Task: estimate the r2SCAN meta-GGA result for BaPt2S4 in P21/m (at 600 K).
Answer: Λ_median of heat-carrying phonons 13 nm, κ-weighted median phonon speed 1.8 km/s and median relaxation time τ of the heat carriers 6.8 ps

Task: estimate the r2SCAN+U result for orthorhombic manganese(II) aluminate (MnAl2O4) in Imma, No. 74 (at 600 K).
Answer: Λ_median of heat-carrying phonons 26 nm, κ-weighted median phonon speed 4.5 km/s and median relaxation time τ of the heat carriers 4.9 ps

Task: estimate the r2SCAN+rVV10 result for antifluorite dipotassium telluride (at 300 K).
Answer: Λ_median of heat-carrying phonons 25 nm, κ-weighted median phonon speed 1.6 km/s and median relaxation time τ of the heat carriers 13 ps

Q: What does r2SCAN+U give for double perovskite La2MnTiO6 (at 600 K)?
A: The Λ_median of heat-carrying phonons is 19 nm, the κ-weighted median phonon speed is 3.0 km/s and the median relaxation time τ of the heat carriers is 5.1 ps.

Q: What does r2SCAN meta-GGA give for monoclinic Sr4Cu2O7 in P2_1/c, No. 14 (at 300 K)?
A: The Λ_median of heat-carrying phonons is 35 nm, the κ-weighted median phonon speed is 3.2 km/s and the median relaxation time τ of the heat carriers is 9.4 ps.

Task: estimate the r2SCAN meta-GGA result for tetragonal yttrium tetraboride (YB4) in P4/mbm, No. 127 (at 600 K).
Answer: Λ_median of heat-carrying phonons 100 nm, κ-weighted median phonon speed 4.9 km/s and median relaxation time τ of the heat carriers 24 ps

Q: What does r2SCAN+rVV10 give for hexagonal MnMoSe4 in P-6m2, No. 187 (at 600 K)?
A: The Λ_median of heat-carrying phonons is 58 nm, the κ-weighted median phonon speed is 2.6 km/s and the median relaxation time τ of the heat carriers is 17 ps.

Task: estimate the r2SCAN+rVV10 result for rhombohedral BiAlO3 in R-3, No. 148 (at 300 K).
Answer: Λ_median of heat-carrying phonons 91 nm, κ-weighted median phonon speed 2.7 km/s and median relaxation time τ of the heat carriers 32 ps

Q: What does r2SCAN+U give for tetragonal CrSnMoO6 in P4_2nm, No. 102 (at 300 K)?
A: The Λ_median of heat-carrying phonons is 120 nm, the κ-weighted median phonon speed is 4.0 km/s and the median relaxation time τ of the heat carriers is 26 ps.

Task: estimate the r2SCAN meta-GGA result for tetragonal Hf5Si4 in P4_12_12, No. 92 (at 600 K).
Answer: Λ_median of heat-carrying phonons 63 nm, κ-weighted median phonon speed 2.8 km/s and median relaxation time τ of the heat carriers 19 ps

Q: What does r2SCAN+rVV10 give for monoclinic AgCd2InS4 in Cm, No. 8 (at 300 K)?
A: The Λ_median of heat-carrying phonons is 6.6 nm, the κ-weighted median phonon speed is 1.4 km/s and the median relaxation time τ of the heat carriers is 5.2 ps.

Q: What does r2SCAN+rVV10 give for tetragonal MgMnTe2 in P-4m2, No. 115 (at 300 K)?
A: The Λ_median of heat-carrying phonons is 230 nm, the κ-weighted median phonon speed is 1.8 km/s and the median relaxation time τ of the heat carriers is 110 ps.